Relaxed structures from a DFT study of an ordered monolayer of the alcohol C18H38O (R-OH → RO* + H*, R = octadecyl, H* on a surface anion) on bare tetragonal SrTiO3(001), TiO2-ended

They can include metastable forms, forms that only their symmetry keeps from distorting, and reference structures, such as a clean host or a free molecule. Many lattices were held, and may come from another functional. Learned potentials proposed many of the starting structures, and made any amorphous part.

A slab (54 C, 114 H, 35 O, 8 Sr and 12 Ti atoms), relaxed in rev-vdW-DF2 with the first 20 atoms held:
223
Lattice="5.5023 0 0 0 11.0046 0 0 0 54" pbc="T T F"
O 1.368 1.44 1.019
O 4.113 1.425 1.011
O 1.376 4.192 1.007
O 4.133 4.176 1
O 1.368 6.943 1.019
O 4.113 6.927 1.011
O 1.376 9.694 1.007
O 4.133 9.678 1
Ti 2.747 2.672 1.094
Ti 5.495 5.42 1.092
Ti 2.747 8.175 1.094
Ti 5.495 10.922 1.092
Sr 5.501 2.709 2.84
Sr 2.739 5.46 2.839
Sr 5.501 8.211 2.84
Sr 2.739 10.963 2.839
O 5.492 0.015 2.94
O 2.755 2.787 2.94
O 5.492 5.518 2.94
O 2.755 8.289 2.94
O 4.011 1.281 4.864
O 1.263 1.505 4.871
Ti 2.745 2.722 4.869
O 4.218 4.013 4.935
O 4.013 6.767 4.873
O 1.251 6.997 4.892
Ti 5.493 10.983 4.926
O 1.492 4.225 4.977
Ti 5.488 5.489 4.982
Ti 2.736 8.2 4.971
O 4.233 9.561 4.975
O 1.458 9.757 4.954
Sr 5.496 2.813 6.802
O 2.792 8.191 6.848
Sr 2.739 10.923 6.803
O 0.003 0.223 6.948
O 2.789 2.584 6.912
O 5.488 5.524 6.879
Sr 2.731 5.556 6.908
Sr 5.463 8.164 6.895
O 1.294 9.515 8.566
Ti 2.771 2.878 8.716
O 4.041 4.206 8.723
O 1.274 3.853 8.823
O 1.463 6.744 8.804
O 4.02 9.842 8.781
Ti 0.004 10.816 8.825
O 4.198 7.014 8.865
Ti 5.417 5.594 9.037
Ti 2.655 8.175 8.979
O 1.939 1.085 9.108
O 4.621 1.636 9.241
H 2.562 0.443 9.517
H 5.274 2.308 9.542
O 2.42 8.509 10.831
O 5.354 5.283 10.853
H 1.067 9.636 10.98
O 0.483 10.461 10.982
H 4.503 3.419 11.101
H 1.012 1.422 11.305
H 2.089 6.582 11.525
C 5.161 4.135 11.64
H 3.766 7.182 11.689
H 2.247 0.231 11.773
C 1.162 0.449 11.793
H 0.643 3.636 11.783
C 2.701 7.47 11.783
H 3.521 4.84 12.857
C 4.54 4.434 13.003
C 0.675 0.527 13.228
H 5.11 0.818 13.242
C 2.391 7.901 13.209
H 5.405 6.374 13.339
H 1.346 8.268 13.251
H 3.288 9.883 13.254
H 1.494 2.523 13.427
H 4.422 3.466 13.531
H 4.379 8.58 13.725
H 0.748 10.545 13.717
C 5.379 5.391 13.841
H 2.414 6.99 13.835
C 3.334 8.936 13.823
H 2.587 1.238 13.94
H 0.926 5.032 13.853
C 1.527 1.56 13.972
C 4.894 5.556 15.281
H 3.832 5.876 15.284
C 3.009 9.18 15.3
C 1.124 1.799 15.422
H 1.953 9.505 15.391
H 3.843 0.168 15.49
H 0.068 2.129 15.465
H 1.943 3.799 15.562
H 0.177 7.549 15.557
H 4.914 4.575 15.795
H 3.065 8.214 15.84
H 4.961 9.878 15.927
H 1.168 0.846 15.983
H 3.07 2.522 16.031
H 1.298 6.264 16.007
C 3.903 10.196 16.008
C 2.01 2.838 16.109
C 0.232 6.565 16.061
C 5.34 6.727 17.527
C 3.54 10.379 17.483
C 1.656 3.06 17.577
H 4.275 7.026 17.596
H 2.475 10.675 17.563
H 4.321 1.383 17.695
H 0.595 3.368 17.656
H 2.449 5.068 17.734
H 0.625 8.731 17.736
H 5.413 5.75 18.042
H 3.618 9.404 18.002
H 5.47 0.113 18.127
H 1.731 2.098 18.121
C 4.404 0.406 18.209
H 3.601 3.801 18.168
H 1.769 7.459 18.166
C 2.537 4.1 18.264
C 0.705 7.755 18.253
C 4.043 0.578 19.685
C 2.197 4.291 19.741
C 0.353 7.935 19.728
H 2.975 0.863 19.771
H 1.132 4.585 19.836
H 4.79 8.227 19.821
H 4.806 2.595 19.881
H 2.976 6.302 19.922
H 1.131 9.946 19.91
H 4.136 10.609 20.204
H 0.47 1.338 20.305
H 2.287 3.32 20.266
H 4.137 5.038 20.339
H 0.444 6.963 20.251
H 2.291 8.684 20.332
C 4.904 1.621 20.399
C 3.072 5.328 20.44
C 1.225 8.974 20.431
C 4.558 1.796 21.878
C 2.733 5.503 21.919
C 0.887 9.155 21.91
H 3.49 2.079 21.974
H 1.666 5.786 22.021
H 5.323 9.441 22.01
H 1.657 0.166 22.092
H 5.32 3.814 22.065
H 3.497 7.52 22.108
H 4.659 0.824 22.397
H 2.835 4.53 22.437
H 0.986 8.183 22.431
H 0.988 2.56 22.484
H 4.668 6.264 22.52
H 2.825 9.912 22.506
C 5.423 2.841 22.583
C 3.6 6.545 22.623
C 1.758 10.196 22.61
C 5.083 3.016 24.063
C 3.262 6.714 24.103
C 1.423 10.369 24.09
H 4.016 3.3 24.164
H 2.195 6.996 24.205
H 0.356 10.655 24.194
H 2.195 1.378 24.28
H 0.351 5.031 24.253
H 4.031 8.729 24.294
H 5.183 2.042 24.581
H 3.365 5.738 24.617
H 1.523 9.394 24.606
H 3.36 0.117 24.694
H 1.516 3.77 24.671
H 5.196 7.469 24.711
C 2.293 0.403 24.796
C 0.449 4.056 24.77
C 4.13 7.754 24.81
C 0.109 4.229 26.25
C 1.954 0.575 26.276
H 4.546 4.52 26.349
C 3.787 7.924 26.289
H 0.889 0.865 26.375
H 0.892 6.238 26.441
H 2.723 8.217 26.388
H 2.739 2.582 26.464
H 4.577 9.93 26.481
H 0.202 3.253 26.764
H 3.877 6.947 26.802
H 2.047 10.603 26.79
H 3.893 1.314 26.884
H 2.048 4.97 26.857
H 0.226 8.657 26.898
C 2.829 1.608 26.983
C 0.984 5.263 26.958
C 4.665 8.954 26.998
C 0.648 5.442 28.439
C 2.492 1.789 28.463
H 5.09 5.749 28.54
C 4.33 9.135 28.479
H 5.152 0.12 28.649
H 1.431 2.096 28.563
H 3.304 3.783 28.632
H 1.462 7.436 28.611
H 3.271 9.446 28.581
H 2.573 0.815 28.983
H 0.729 4.467 28.956
H 2.596 6.156 29.047
H 4.407 8.159 28.997
H 4.44 2.505 29.068
C 1.538 6.468 29.141
H 0.779 9.84 29.081
C 3.382 2.816 29.163
C 5.225 10.157 29.179
C 3.034 3.009 30.638
C 1.19 6.659 30.616
H 0.139 6.972 30.737
C 4.882 10.35 30.655
H 1.982 3.319 30.759
H 3.832 10.665 30.779
H 0.017 0.112 31.123
H 3.666 3.781 31.107
H 1.824 7.427 31.087
H 3.171 2.073 31.204
H 1.322 5.722 31.181
H 5.014 9.412 31.219

A slab (54 C, 114 H, 35 O, 8 Sr and 12 Ti atoms), relaxed in rev-vdW-DF2 with the first 20 atoms held:
223
Lattice="5.5023 0 0 0 11.0046 0 0 0 54" pbc="T T F"
O 1.368 1.44 1.019
O 4.113 1.425 1.011
O 1.376 4.192 1.007
O 4.133 4.176 1
O 1.368 6.943 1.019
O 4.113 6.927 1.011
O 1.376 9.694 1.007
O 4.133 9.678 1
Ti 2.747 2.672 1.094
Ti 5.495 5.42 1.092
Ti 2.747 8.175 1.094
Ti 5.495 10.922 1.092
Sr 5.501 2.709 2.84
Sr 2.739 5.46 2.839
Sr 5.501 8.211 2.84
Sr 2.739 10.963 2.839
O 5.492 0.015 2.94
O 2.755 2.787 2.94
O 5.492 5.518 2.94
O 2.755 8.289 2.94
O 1.308 1.466 4.837
O 4.054 1.324 4.881
Ti 2.731 2.725 4.852
O 4.059 6.812 4.893
O 1.295 6.946 4.866
O 1.438 9.712 4.934
O 4.172 4.065 4.974
O 1.447 4.185 4.956
Ti 5.489 5.51 4.966
Ti 2.731 8.227 4.972
O 4.193 9.583 5.01
Ti 5.494 10.993 4.99
Sr 5.471 2.767 6.754
Sr 2.722 5.572 6.84
Sr 2.716 10.947 6.803
O 0.089 0.177 6.918
O 2.734 2.556 6.899
O 0.047 5.548 6.902
O 2.706 8.151 6.866
Sr 5.482 8.241 6.879
O 4.029 9.808 8.622
Ti 2.702 2.856 8.684
O 1.189 3.805 8.749
O 3.911 4.259 8.74
O 1.298 9.472 8.72
O 4.307 7.023 8.815
O 4.545 1.697 9.041
Ti 5.34 5.511 8.95
O 1.645 6.597 8.96
Ti 2.809 8.364 8.997
Ti 0.016 10.823 9.027
O 1.878 1.091 9.197
H 5.155 2.325 9.49
H 2.472 0.506 9.713
H 2.01 6.172 9.765
O 0.083 5.226 10.768
O 2.917 8.357 10.822
O 5.42 10.797 10.826
H 0.597 3.247 11.103
H 3.966 6.686 11.428
H 4.875 8.203 11.457
C 0.385 4.187 11.659
C 3.883 7.759 11.676
H 2.49 4.621 11.934
C 5.133 0.178 12.143
H 5.078 1.287 12.206
H 4.996 3.992 12.295
H 4.134 10.788 12.422
C 1.58 4.509 12.558
H 1.67 0.091 12.826
H 0.807 9.559 12.883
H 1.404 5.487 13.04
H 2.035 2.465 13.136
C 0.697 10.639 13.09
C 3.569 7.895 13.159
H 2.564 7.48 13.368
H 3.544 8.958 13.458
C 1.784 3.429 13.622
H 0.132 7.504 13.638
H 4.608 6.071 13.65
C 4.637 7.136 13.95
H 0.821 3.263 14.146
H 3.836 3.873 14.169
C 0.402 10.857 14.576
C 2.851 3.768 14.663
H 0.368 0.935 14.809
H 4.902 10.454 14.822
H 2.623 4.756 15.109
H 1.472 9.091 15.191
H 2.457 10.552 15.165
H 3.167 1.732 15.333
C 1.456 10.168 15.445
C 4.537 7.225 15.469
C 2.948 2.724 15.776
H 0.139 5.398 15.815
H 3.56 6.826 15.808
H 1.137 6.856 15.797
H 4.562 8.283 15.79
C 0.166 6.454 16.151
H 1.958 2.627 16.266
H 5.002 3.083 16.362
C 4 3.048 16.836
C 1.279 10.316 16.955
H 1.301 0.382 17.237
H 3.816 4.064 17.237
H 0.281 9.938 17.256
H 2.335 8.49 17.42
H 3.357 9.925 17.382
H 4.187 1.027 17.589
C 0.134 6.499 17.676
C 2.367 9.557 17.715
C 4.022 2.046 17.99
H 1.274 4.683 17.975
H 4.676 6.082 18.038
H 2.251 6.158 17.961
H 0.151 7.553 18.017
C 1.291 5.736 18.321
H 3.023 2.026 18.472
H 0.581 2.353 18.568
C 5.083 2.353 19.045
C 2.293 9.654 19.238
H 4.929 3.379 19.433
H 2.339 10.716 19.548
H 3.368 7.812 19.601
H 4.391 9.248 19.551
H 1.312 9.273 19.588
H 5.22 0.339 19.822
C 1.267 5.769 19.848
C 3.416 8.872 19.919
H 2.414 3.957 20.149
H 3.386 5.435 20.132
C 5.084 1.366 20.212
H 0.31 5.343 20.209
H 1.277 6.82 20.194
C 2.427 5.011 20.492
H 4.089 1.377 20.702
H 1.653 1.653 20.761
C 0.66 1.658 21.254
C 3.398 8.942 21.445
H 0.522 2.683 21.648
H 0.002 8.538 21.713
H 4.486 7.097 21.76
H 2.428 8.559 21.82
H 3.454 10 21.768
C 2.401 5.049 22.019
H 0.802 10.644 22.02
C 4.537 8.153 22.091
H 3.545 3.239 22.329
H 4.519 4.717 22.309
C 0.674 0.665 22.417
H 1.443 4.625 22.379
H 2.409 6.102 22.361
C 3.559 4.294 22.668
H 5.188 0.677 22.92
H 2.754 0.948 22.939
C 1.768 0.949 23.446
C 4.534 8.208 23.617
H 1.635 1.97 23.852
H 0.128 6.364 23.919
H 1.141 7.809 23.882
H 4.59 9.264 23.948
H 3.567 7.821 23.996
C 3.529 4.335 24.195
H 1.925 9.928 24.19
C 0.174 7.418 24.255
H 4.661 2.519 24.507
H 0.142 3.99 24.485
H 3.543 5.389 24.535
H 2.568 3.917 24.554
C 1.796 10.949 24.598
C 4.682 3.574 24.846
H 3.879 0.218 25.119
H 0.811 10.951 25.108
C 2.893 0.221 25.626
C 0.164 7.468 25.782
H 2.764 1.241 26.035
H 1.271 5.633 26.104
H 2.274 7.085 26.06
H 0.209 8.525 26.113
H 4.699 7.075 26.154
C 4.657 3.615 26.374
C 1.308 6.69 26.431
H 3.057 9.199 26.363
H 1.268 3.247 26.642
H 0.269 1.788 26.681
H 3.694 3.205 26.736
H 4.681 4.668 26.714
C 2.912 10.217 26.773
C 0.306 2.843 27.016
H 1.918 10.208 27.264
H 4.984 10.494 27.343
C 3.986 10.496 27.825
C 1.289 6.757 27.958
H 3.845 0.511 28.232
H 3.406 6.429 28.233
H 2.439 4.956 28.326
H 0.331 6.341 28.33
H 1.301 7.818 28.274
C 0.304 2.89 28.543
C 2.452 6.023 28.622
H 4.165 8.476 28.561
H 1.412 1.06 28.832
H 2.417 2.512 28.774
H 4.848 2.484 28.925
H 0.34 3.943 28.88
C 3.977 9.485 28.971
C 1.462 2.113 29.168
H 2.963 9.45 29.414
H 0.518 9.833 29.657
C 2.445 6.131 30.148
C 4.996 9.794 30.065
H 2.385 7.197 30.435
H 3.761 4.428 30.524
H 1.524 5.659 30.54
H 4.596 5.997 30.467
H 4.79 10.771 30.532
C 1.476 2.169 30.694
C 3.672 5.493 30.797
H 4.984 9.032 30.861
H 2.318 1.596 31.115
H 0.546 1.754 31.114
H 1.565 3.208 31.052
H 3.631 5.555 31.896

A slab (54 C, 114 H, 35 O, 8 Sr and 12 Ti atoms), relaxed in rev-vdW-DF2 with the first 20 atoms held:
223
Lattice="5.5023 0 0 0 11.0046 0 0 0 54" pbc="T T F"
O 1.368 1.44 1.019
O 4.113 1.425 1.011
O 1.376 4.192 1.007
O 4.133 4.176 1
O 1.368 6.943 1.019
O 4.113 6.927 1.011
O 1.376 9.694 1.007
O 4.133 9.678 1
Ti 2.747 2.672 1.094
Ti 5.495 5.42 1.092
Ti 2.747 8.175 1.094
Ti 5.495 10.922 1.092
Sr 5.501 2.709 2.84
Sr 2.739 5.46 2.839
Sr 5.501 8.211 2.84
Sr 2.739 10.963 2.839
O 5.492 0.015 2.94
O 2.755 2.787 2.94
O 5.492 5.518 2.94
O 2.755 8.289 2.94
Ti 5.496 5.497 4.848
O 4.052 1.315 4.902
O 1.295 1.468 4.857
O 1.432 4.227 4.927
O 4.048 6.805 4.87
O 1.285 6.961 4.866
Ti 2.736 2.703 4.966
O 4.204 4.082 4.983
Ti 2.733 8.23 4.993
O 4.186 9.565 4.985
O 1.452 9.699 4.952
Ti 5.494 10.983 4.975
Sr 2.747 5.479 6.733
Sr 5.5 2.677 6.807
Sr 2.716 0.027 6.863
O 0.072 0.079 6.88
O 2.71 2.707 6.878
O 0.033 5.677 6.889
O 2.738 8.085 6.934
Sr 5.468 8.334 6.859
O 1.232 3.957 8.67
O 3.998 4.402 8.747
Ti 0.068 5.373 8.663
O 3.957 9.786 8.67
O 4.299 1.584 8.797
O 1.192 9.401 8.847
Ti 5.323 0.036 9.017
O 1.655 1.089 8.962
Ti 2.854 2.864 8.968
O 1.826 6.486 9.044
Ti 2.693 8.422 9.018
O 4.696 7.116 9.103
H 2.467 5.887 9.491
H 5.211 7.752 9.646
H 2.153 0.601 9.654
O 2.563 3.001 10.764
O 2.911 8.206 10.841
O 5.424 10.97 10.842
H 0.714 3.849 11.122
H 3.263 6.202 11.282
H 1.884 10.849 11.499
H 0.885 2.15 11.595
C 1.417 3.12 11.584
H 0.959 9.346 11.564
C 0.875 10.434 11.733
C 3.087 7.18 11.786
H 5.189 7.503 12.155
H 2.148 7.068 12.373
C 4.249 7.456 12.737
C 1.776 3.557 12.998
H 2.081 4.62 12.998
H 3.841 2.932 13.159
H 4.102 8.455 13.183
C 0.587 10.7 13.205
H 0.556 0.781 13.407
H 2.683 1.637 13.436
H 4.537 5.405 13.399
H 5.094 10.299 13.47
C 2.872 2.707 13.643
H 0.848 3.498 13.601
H 2.67 10.388 13.66
C 4.366 6.406 13.845
H 1.677 8.937 13.785
C 1.687 10.019 14.018
H 0.949 6.732 14.332
H 3.399 6.339 14.383
C 5.475 6.712 14.855
C 2.967 2.923 15.152
H 5.323 7.731 15.261
H 5.064 2.446 15.409
H 3.106 4 15.369
H 3.987 1.054 15.54
C 1.627 10.187 15.532
H 1.999 2.645 15.616
H 0.192 4.695 15.611
H 1.673 0.255 15.8
C 4.085 2.122 15.816
H 3.735 9.807 15.809
H 2.72 8.364 15.903
H 0.657 9.816 15.916
C 0.042 5.716 16.012
C 2.771 9.429 16.205
H 4.568 5.699 16.537
H 2.125 6.043 16.503
C 1.147 6.027 17.023
C 4.097 2.255 17.338
H 0.998 7.047 17.427
H 0.692 1.809 17.622
H 4.186 3.323 17.615
H 5.141 0.396 17.709
H 3.12 1.918 17.738
C 2.789 9.515 17.728
H 1.36 4.008 17.771
C 5.216 1.46 18.007
H 3.874 7.667 18.021
H 4.901 9.105 17.95
H 2.853 10.574 18.042
H 1.827 9.138 18.13
C 1.208 5.027 18.178
C 3.939 8.724 18.348
H 0.228 5.007 18.694
H 3.287 5.348 18.69
C 2.304 5.329 19.201
C 5.212 1.56 19.531
H 2.153 6.347 19.611
H 1.808 1.116 19.801
H 5.291 2.623 19.832
H 4.234 1.207 19.917
H 2.503 3.305 19.938
C 3.966 8.782 19.873
H 0.758 10.704 19.876
H 0.574 8.363 20.1
C 0.832 0.759 20.187
H 5.043 6.928 20.164
H 4.03 9.837 20.202
C 2.353 4.322 20.35
H 3.003 8.403 20.27
C 5.111 7.984 20.492
H 1.368 4.303 20.859
H 4.429 4.636 20.872
C 3.444 4.615 21.38
C 0.836 0.84 21.712
H 3.293 5.63 21.795
H 2.938 0.4 21.966
H 0.914 1.899 22.025
C 5.127 8.044 22.017
H 1.894 9.983 22.032
H 5.365 0.478 22.1
H 3.634 2.586 22.106
H 0.701 6.192 22.324
H 1.734 7.627 22.264
H 5.189 9.1 22.343
C 1.966 0.036 22.353
H 4.161 7.667 22.408
C 3.49 3.601 22.522
C 0.765 7.249 22.649
H 2.507 3.584 23.035
H 0.067 3.906 23.037
C 4.586 3.886 23.549
C 1.975 0.104 23.879
H 4.44 4.899 23.97
H 4.077 10.664 24.126
H 2.053 1.161 24.199
C 0.769 7.312 24.175
H 3.031 9.244 24.194
H 4.774 1.853 24.266
H 1.001 10.745 24.266
H 2.875 6.891 24.431
H 1.839 5.459 24.491
H 0.829 8.369 24.499
C 3.105 10.301 24.515
H 5.302 6.937 24.559
C 4.634 2.867 24.687
C 1.905 6.516 24.814
H 3.652 2.85 25.203
H 1.213 3.162 25.198
C 0.231 3.145 25.712
C 3.117 10.37 26.041
H 0.09 4.159 26.133
C 1.909 6.581 26.341
H 5.218 9.924 26.276
H 3.195 0.424 26.358
H 0.423 1.113 26.43
H 4.171 8.507 26.371
H 2.144 10.008 26.431
H 4.013 6.146 26.57
H 2.968 4.722 26.653
H 0.94 6.21 26.726
H 1.975 7.637 26.664
C 4.25 9.567 26.679
C 0.275 2.126 26.85
C 3.046 5.78 26.972
H 4.792 2.105 27.356
H 2.351 2.422 27.384
C 1.363 2.41 27.885
C 4.281 9.656 28.204
H 1.219 3.427 28.298
H 0.883 9.21 28.395
C 3.086 5.846 28.499
H 4.358 10.718 28.506
H 1.556 0.387 28.612
H 5.191 5.389 28.648
H 5.338 7.802 28.554
H 3.318 9.294 28.617
H 4.133 3.982 28.783
H 3.166 6.902 28.822
C 5.429 8.867 28.834
H 2.128 5.476 28.914
C 1.389 1.397 29.029
C 4.24 5.038 29.093
H 0.393 1.369 29.509
H 3.459 1.734 29.634
C 2.452 1.701 30.083
C 5.489 9.002 30.354
H 2.27 2.68 30.557
C 4.328 5.124 30.615
H 0.142 10.053 30.652
H 0.807 8.406 30.784
H 4.548 8.664 30.819
H 2.467 0.939 30.878
H 4.51 6.16 30.943
H 5.146 4.499 31.01
H 3.391 4.786 31.087

A slab (18 C, 38 H, 17 O, 4 Sr and 6 Ti atoms), relaxed in rev-vdW-DF2 with the first 10 atoms held:
83
Lattice="5.5023 0 0 0 5.5023 0 0 0 54" pbc="T T F"
O 1.368 1.44 1.019
O 4.113 1.425 1.011
O 1.376 4.192 1.007
O 4.133 4.176 1
Ti 2.747 2.672 1.094
Ti 5.495 5.42 1.092
Sr 5.501 2.709 2.84
Sr 2.739 5.46 2.839
O 5.492 0.015 2.94
O 2.755 2.787 2.94
O 1.499 1.261 4.816
Ti 5.46 0.016 4.875
O 4.257 1.483 4.897
O 1.294 4.046 4.948
Ti 2.687 2.722 5.005
O 4.065 4.235 5.032
Sr 2.694 0.009 6.861
O 0.132 0.169 6.893
O 2.676 2.6 6.893
Sr 5.435 2.788 6.884
O 4.072 4.213 8.603
Ti 5.396 0.01 8.704
O 1.285 3.978 8.794
O 4.29 1.431 8.869
Ti 2.747 2.891 9.048
O 1.594 1.086 9.199
H 2.204 0.488 9.681
O 3.005 2.986 10.846
H 0.116 3.942 11.031
H 4.549 1.819 11.566
C 3.998 2.75 11.82
C 4.987 3.91 11.939
H 4.415 4.856 12.001
H 2.034 4.979 12.5
H 3.495 2.59 12.793
H 0.951 2.816 13.091
C 0.378 3.76 13.172
H 0.788 0.373 13.388
C 1.352 4.921 13.371
H 3.852 0.49 14.037
H 5.244 3.663 14.073
H 2.715 3.832 14.655
C 2.162 4.793 14.663
C 3.148 0.435 14.89
H 2.597 1.397 14.892
H 0.13 1.496 15.545
H 1.467 4.732 15.523
C 3.942 0.307 16.191
H 4.488 4.845 16.193
C 4.937 1.448 16.406
H 4.39 2.413 16.407
H 3.242 0.261 17.048
H 1.92 2.521 17.044
H 0.787 0.361 17.698
C 0.239 1.324 17.7
C 1.231 2.468 17.91
H 0.681 3.431 17.916
H 3.719 3.545 18.545
H 5.048 1.274 18.562
H 2.593 1.379 19.189
C 2.042 2.341 19.199
C 3.033 3.486 19.412
H 2.482 4.448 19.427
H 0.026 4.552 20.046
H 1.353 2.284 20.064
H 4.397 2.387 20.681
C 3.849 3.35 20.697
C 4.843 4.491 20.914
H 4.294 5.454 20.933
H 1.832 0.064 21.554
H 3.162 3.292 21.564
H 0.714 3.39 22.172
C 0.16 4.349 22.197
H 0.592 0.953 22.448
C 1.146 5.496 22.421
H 3.639 1.103 23.078
H 4.977 4.28 23.065
H 2.523 4.399 23.674
C 1.965 5.353 23.705
C 2.938 1.009 23.923
H 2.397 1.966 24.011
H 1.276 5.275 24.567
H 3.532 0.875 24.841

A slab (18 C, 38 H, 17 O, 4 Sr and 6 Ti atoms), relaxed in rev-vdW-DF2 with the first 10 atoms held:
83
Lattice="5.5023 0 0 0 5.5023 0 0 0 54" pbc="T T F"
O 1.368 1.44 1.019
O 4.113 1.425 1.011
O 1.376 4.192 1.007
O 4.133 4.176 1
Ti 2.747 2.672 1.094
Ti 5.495 5.42 1.092
Sr 5.501 2.709 2.84
Sr 2.739 5.46 2.839
O 5.492 0.015 2.94
O 2.755 2.787 2.94
O 1.492 1.282 4.907
Ti 2.741 2.718 4.872
O 1.244 4.009 4.852
O 3.983 4.267 4.928
O 4.219 1.517 5.006
Ti 0.003 5.439 5.007
Sr 5.49 2.714 6.893
O 2.634 2.894 6.891
O 0.11 5.44 6.893
Sr 2.74 5.486 6.86
O 4.032 1.316 8.664
Ti 2.756 2.666 8.703
O 1.321 1.565 8.823
O 4.301 4.024 8.816
Ti 5.37 0.007 9.068
O 1.682 4.377 9.203
H 2.3 4.987 9.661
O 5.206 0.287 10.854
H 0.65 2.881 11.079
H 3.976 1.824 11.462
C 4.894 1.285 11.798
C 0.53 2.282 11.997
H 1.465 1.707 12.139
H 1.57 4.823 12.548
H 4.644 0.79 12.757
H 4.873 3.779 13.047
C 0.302 3.198 13.197
C 1.466 4.164 13.431
H 2.41 3.586 13.499
H 2.547 1.16 14.064
H 0.147 2.587 14.108
H 0.353 0.072 14.643
C 1.304 5.008 14.696
C 2.457 0.481 14.933
H 3.41 5.418 14.977
H 3.509 2.985 15.546
H 1.205 4.337 15.572
C 2.304 1.313 16.206
H 1.343 1.864 16.17
H 4.408 1.756 16.444
C 3.446 2.306 16.419
H 4.506 4.81 17.029
H 2.233 0.638 17.081
C 3.306 3.135 17.695
H 2.343 3.683 17.672
H 5.411 3.583 17.921
C 4.447 4.131 17.901
H 0.01 1.13 18.518
H 3.246 2.458 18.569
H 3.348 0.003 19.16
C 4.311 4.957 19.18
C 5.452 0.449 19.389
H 0.913 5.403 19.41
H 1.016 2.948 20.02
H 4.251 4.276 20.052
H 4.349 1.821 20.646
C 5.311 1.272 20.67
H 1.912 1.714 20.912
C 0.951 2.264 20.889
H 5.247 0.588 21.538
H 2.026 4.755 21.527
H 5.351 3.641 22.143
C 0.807 3.085 22.171
H 2.913 3.514 22.422
C 1.955 4.07 22.395
H 3.069 1.061 23.046
H 0.736 2.402 23.04
H 0.862 5.452 23.647
C 1.815 4.891 23.677
C 2.975 0.361 23.892
H 3.932 5.321 23.979
H 1.738 4.205 24.541
H 2.844 0.958 24.809

A slab (18 C, 38 H, 17 O, 4 Sr and 6 Ti atoms), relaxed in rev-vdW-DF2 with the first 10 atoms held:
83
Lattice="5.5023 0 0 0 5.5023 0 0 0 54" pbc="T T F"
O 1.368 1.44 1.019
O 4.113 1.425 1.011
O 1.376 4.192 1.007
O 4.133 4.176 1
Ti 2.747 2.672 1.094
Ti 5.495 5.42 1.092
Sr 5.501 2.709 2.84
Sr 2.739 5.46 2.839
O 5.492 0.015 2.94
O 2.755 2.787 2.94
O 1.241 4.02 4.849
O 1.488 1.264 4.914
O 4.006 4.276 4.924
Ti 5.498 5.45 4.87
O 4.248 1.497 5.011
Ti 2.734 2.72 5.01
Sr 5.481 2.732 6.894
O 2.671 2.867 6.891
O 0.143 5.399 6.894
Sr 2.737 5.484 6.862
Ti 5.415 0.007 8.705
O 4.066 1.287 8.665
O 1.272 1.551 8.826
O 4.31 4.076 8.815
Ti 2.757 2.621 9.07
O 1.62 4.434 9.205
H 2.229 5.052 9.664
O 3.042 2.463 10.855
H 0.126 3.429 11.076
H 4.592 1.244 11.452
C 4.046 2.155 11.794
C 5.033 3.301 11.995
H 4.451 4.231 12.146
H 2.065 4.36 12.54
H 3.556 1.896 12.754
H 1.042 2.149 13.034
C 0.454 3.075 13.191
C 1.41 4.246 13.426
H 0.825 5.184 13.501
H 5.35 2.91 14.103
H 3.909 5.339 14.054
H 2.835 3.139 14.626
C 2.261 4.086 14.686
C 3.228 5.245 14.922
H 2.656 0.692 14.963
H 0.222 0.81 15.534
H 1.595 3.979 15.565
H 4.614 4.143 16.167
C 4.058 5.102 16.197
C 5.045 0.748 16.406
H 4.49 1.707 16.426
H 2.047 1.814 17.011
H 3.382 5.032 17.072
C 0.371 0.619 17.684
H 0.922 5.159 17.668
C 1.364 1.764 17.881
H 0.814 2.727 17.888
H 3.863 2.836 18.494
H 5.196 0.565 18.558
H 2.733 0.68 19.158
C 2.184 1.643 19.164
C 3.179 2.787 19.363
H 2.631 3.75 19.371
H 1.501 1.595 20.034
H 0.171 3.862 19.986
H 4.547 1.699 20.639
C 3.997 2.662 20.648
C 4.989 3.806 20.855
H 4.438 4.768 20.867
H 3.311 2.609 21.516
H 1.976 4.893 21.485
H 0.864 2.72 22.121
C 0.307 3.678 22.139
H 0.733 0.285 22.368
C 1.29 4.829 22.352
H 3.781 0.448 23.002
H 5.125 3.614 23.007
H 2.667 3.748 23.617
C 2.107 4.702 23.638
C 3.079 0.361 23.847
H 2.537 1.318 23.927
H 1.418 4.631 24.5
H 3.673 0.235 24.766
